In2GaSe4, atomically thin sheet
functional: MACE-MPA-0 (machine-learned potential)
remark: doubtful: it includes the strain energy of another functional's geometry
enthalpy of formation: -0.5 eV per atom